{"compound": "amorphous In-Ga-Zn oxide (In:Ga:Zn = 2:3:1)", "system": "O atom (bonded to 1 In, 2 Ga and 1 Zn; 3.79 Å from the defect) at interstitial H (charge +1; as a hydroxyl; nearest metals Zn at 2.5 Å, In at 2.7 Å, Zn at 2.7 Å, In at 2.8 Å and Ga at 3.1 Å)", "method": "HSE06 on r²SCAN geometries", "remark": "such values missed their lab check; a learned potential made the glass; includes a lasting rearrangement of the glass", "quadrupole coupling C_Q of ¹⁷O [MHz]": -1.18}